Simulation summary

We ran PBEsol on orthorhombic PdCu2Si (Fmmm, no. 69) and found that its density of states within about 0.4 eV of the Fermi level is 0.307 states/eV per atom.
We ran r2SCAN+rVV10 on a (100)-oriented surface of tetragonal CaScSe2 (P4/nmm, no. 129) (d_slab = 7.9 Å) and found that its density of states within about 0.2 eV of the Fermi level is 0.442 states/eV per atom.
When cubic Cu12AlGe3 (Im-3m, no. 229) is calculated with r²SCAN, the density of states within about 0.4 eV of the Fermi level is 0.296 states/eV per atom and the energy of mixing from Cu3Ge and Cu3Al in the Pm-3m structure is 4.808 meV/atom.
When the (110) surface of HC2N3 (Cmc21) (11.6 Å film) is calculated with HSE06, the electron affinity is 2.96 eV.